HSE06 run on Li2WO2(OH)4 (space group #12) finished: calculated smallest valence-to-conduction band separation at the same k-point = 4.18 eV
r2SCAN+rVV10 run on KLiAgAsSe2S2 (space group #5) finished: calculated smallest valence-to-conduction band separation at the same k-point = 1.04 eV